Ni8P (space group Cmmm) by LDA → calculated E_g 0.00 eV